DFT results

* monoclinic Au6 Pd2 Ta1 (space group #12): MACE-MPA-0 (machine-learned potential) formation energy -0.12 eV per atom